DFT results

the gallium aluminum arsenide GaAlAs2 in P3m1 was studied in r2SCAN, where its mean electron mass equals 0.13 electron masses.
bismuth disulfide in C2/m was studied in r2SCAN+rVV10, where its mean electron mass equals 0.43 electron masses.
Within LAK, SnC2N2Se2 in P-1 (on the lattice of SnC2N2S2) (remark: doubtful) is found to have a mean electron mass of 1.20 electron masses.
MgMnBr6 in P312 was studied in PBEsol, where its mean electron mass equals 1.27 electron masses.
Cu4Al4Se7S in Imm2 was studied in PBEsol, where its mean electron mass equals 0.12 electron masses.
Within HSE06+D3(BJ), InAlTeSe2 in Cm (on the lattice of InAlTeS2) is found to have a mean electron mass of 0.16 electron masses.
C7H7IN2S in P-1 (at 2 GPa) was studied in HSEsol, where its mean electron mass equals 2.38 electron masses.
Within HSE06, Ca2ZrO4 in I4/mmm (remark: doubtful) is found to have a mean electron mass of 0.52 electron masses.